Computed values

Formula & Symmetry & Case & Method & Remark & Result \\
\hline
AgCuSe2 & P2_1/c & - & MACE-MPA-0 (machine-learned potential) & - & volume per atom 21.3 Å³/atom \\
CFN & Imm2 & - & rVV10 & - & hole eff. mass (directional harmonic avg.) 3.662 mₑ \\
ordered In0.75Al0.25As & R-3m & - & PET-OMat-S (machine-learned potential) & - & heat of formation -0.07 eV/atom \\
Ta3PdIr2 & P4/mmm & - & DFT-PBEsol & without LO-TO splitting & highest optical phonon frequency at Γ 185 cm⁻¹ \\
Mn3Si & Pm-3n & spins ferromagnetic & DFT (LDA) & - & net magnetization 0.33 μB/atom \\
Nb2Pt5Al & Pmmm & - & WC & - & average DOS within approximately ±0.2 eV of the Fermi level 1.033 states/eV per atom \\
VAg3 & Pm-3m & - & SevenNet-0 (machine-learned potential) & - & bulk modulus K 107 GPa \\
WMoCo & P3m1 & - & DFT-PBEsol & - & heat of formation 0.32 eV/atom \\
CaMg5Se6 & C2/m & (100) in-plane biaxial strain of +0.8% & hybrid DFT (HSE06) & - & lattice parameter a 6.766 Å; b 11.86 Å; length of lattice vector c 6.839 Å; density 4.083 g/cm3; mean nearest-neighbor separation 2.711 Å; minimum distance from Se to its nearest neighbors 2.667 Å \\
Sc4Y3Te & Cmmm & - & AM05 & doubtful: it includes the strain energy of another functional's geometry & heat of formation 0.13 eV/atom \\
HfRhIn5 & P4/mmm & - & DFT-PBEsol & - & elastic stiffness coefficient c33 148.8 GPa; elastic stiffness coefficient c44 35.48 GPa; ν_VRH 0.329; speed of sound (longitudinal, polycrystalline) 3.870 km/s; aggregate shear-wave velocity VS 1.953 km/s; Debye characteristic temperature from elastic data 235.8 K \\
Ba2SrCl6 & P-62m & on the lattice of Ba2SrBr6 & DFT (r2SCAN) & - & hole eff. mass (directional harmonic avg.) 1.643 mₑ; elastic stiffness coefficient c11 15.65 GPa; elastic stiffness coefficient c12 27.80 GPa; elastic stiffness coefficient c13 9.38 GPa; elastic stiffness coefficient c33 29.42 GPa \\
MnPt5Ga4 & P4/mmm & - & DFT (r2SCAN) & - & lowest zone-center optical phonon frequency (negative if imaginary) 26.54 cm⁻¹ \\
BaYCu2Pb2 & P-3m1 & - & revTPSS & - & average DOS within approximately ±0.2 eV of the Fermi level 0.482 states/eV per atom \\
MnSe & P-3m1 & - & DFT (r2SCAN) & - & largest atomic spin magnetic moment 4.186 μB \\
TiZnCd2 & P4/mmm & - & HSE03 & without LO-TO splitting & highest optical phonon frequency at Γ 225 cm⁻¹ \\
Zr3InN & Pm-3m & - & PET-OMAD-S (machine-learned potential) & - & Hill shear modulus 48.14 GPa; E_Hill 128.9 GPa; elastic stiffness coefficient c11 205.5 GPa; elastic stiffness coefficient c12 97.46 GPa; elastic stiffness coefficient c44 44.58 GPa; ν_VRH 0.339 \\
ZnWO4 & P2/c & +1% biaxial strain in the (010) plane & hybrid DFT (HSE06) & - & calculated energy band gap 4.49 eV \\
InSiS3 & P-31m & +3% strain applied along the [1-100] axis & DD-r2SCANH & - & calculated energy band gap 2.48 eV \\
RuIr2AgCu4 & R-3m & lattice fixed to that of RuNi2AgCu4 & DFT (r2SCAN) & - & average DOS within approximately ±0.2 eV of the Fermi level 1.070 states/eV per atom \\
UCo2P2 & P4/nmm & - & MACE-MPA-0 (machine-learned potential) & - & bulk modulus K 169 GPa \\
Co3Ni2AgIn2 & R3m & - & hybrid DFT (HSE06) & - & heat of formation -0.02 eV/atom \\
FeCo3Ag & Cmcm & - & PET-OMat-S (machine-learned potential) & without LO-TO splitting & highest optical phonon frequency at Γ 259 cm⁻¹ \\
Rh2CoPtAl4 & R-3m & - & DFT-PBEsol & - & net magnetization 0.12 μB/atom \\